DFT results

crystal & case & method & remark & result \\
\hline
SiH$_{2}$ adsorbate on the clean (0001) surface of cobalt & non-dissociative adsorption, θ = 1.19 nm⁻² & rev-vdW-DF2 & - & length of the shortest adsorbate-to-surface Si-Co bond 2.22 Å \\
SiH$_{3}$I adsorbed on CoSi(100) exposing both Co and Si atoms & - & rev-vdW-DF2 & some starts fell apart, so it may be short-lived & d(Si_ads–Co_surf), shortest 2.23 Å; d(H_ads–Co_surf), shortest 1.54 Å; d(I_ads–Co_surf), shortest 2.59 Å; maximum Si-H bond length within the adsorbate 1.81 Å; Si-I bond length of the adsorbed species 2.71 Å \\
SiH$_{3}$ adsorbate on a clean CoSi$_{2}$(111) substrate ending in a Si/Co/Si trilayer & non-dissociative adsorption, θ = 0.91 nm⁻² & vdW-DF2 & - & length of the shortest adsorbate-to-surface Si-Co bond 2.30 Å \\